At the PBEsol level, Au2BaSn2 (100) (P4/nmm, no. 129) (9.5 Å film) shows an electronic density of states near the Fermi level (within about 0.2 eV) of 0.549 states/eV per atom.